Computed values

a freestanding (001)-oriented ZrO2 thin film 6 cation layers thick, cut from the ferroelectric orthorhombic Pca2_1 phase (polar axis c, 1×2 cell, with 2 × (OH⁻ added on the positive face and H⁺ added on the negative face) per 53 Å² cell) was studied in r2SCAN on r2SCAN+rVV10 geometries (remark: not checked against measurements; rough, as the bare film leaves this phase), where its reaction energy relative to the bare film per pair of charges added to the surfaces, with uptake of H2O (negative if favorable) equals -1.503 eV.

the 5-cation-layer unsupported (011) slab of polar Pmn2_1 HfO2 (indexed on a 3.4 × 5.1 × 3.8 Å cell, with 1 × (F⁻ added on the positive face and O replaced by F on the negative face) per 43 Å² cell) was studied in one-shot HSE06 on r2SCAN+rVV10 orbitals and geometries (remark: not checked against measurements; includes the effect of the field from its faces' net charge; it may have no barrier to the lower form; rough, as the bare film leaves this phase; only metastable), where its reaction energy ΔEr of the bare film with HF, releasing H2O, per pair of charges placed on the faces (negative if exothermic) equals -0.029 eV.

a freestanding (001)-oriented Hf0.5Zr0.5O2 thin film 6 cation layers thick, cut from the ferroelectric orthorhombic Pca2_1 phase (polar axis c, Hf and Zr in alternate planes, at -3% biaxial strain, with 1 × (OH⁻ added on the positive face and H⁺ added on the negative face) per 25 Å² cell) was studied in r2SCAN on r2SCAN+rVV10 geometries (remark: not checked against measurements; rough, as the bare film leaves this phase), where its reaction energy relative to the bare film per pair of charges added to the surfaces, with uptake of H2O (negative if favorable) equals -0.407 eV.